First-principles data

- Co3CuAl4 (space group P2/m): r²SCAN d_min(Co–first shell) 2.395 Å, longest Co bond length in the first coordination shell 2.919 Å
- ZrPdCuIn (space group F-43m): HSE (remark: doubtful: it includes the strain energy of another functional's geometry) ΔEf -0.62 eV atom⁻¹
- Rh₂Sn₃Pb (space group Fmm2): GGA-PBEsol lowest optical phonon frequency at Γ (imaginary shown as negative) 83.91 cm-1
- CdZnTe2 (space group Pna21): Stillinger-Weber (force field) volume 31.1 A^3/atom